Calculated properties

Calculations on the band of the Mo-O stretch of O bonded to Mo (one mode per cell) at the reacting site before the step O-MoOCl3* + NH3 → O-MoOCl2(NH2)* + HCl (earlier: MoOCl4 binds at O-H and loses Cl as HCl) on SiO2(101) (α-cristobalite, 4.9 single silanols/nm²) (supercell cross-section 1.6 nm²) with GGA-PBEsol yield a d_avg of the bonds involved in the stretching mode of 1.658 Å.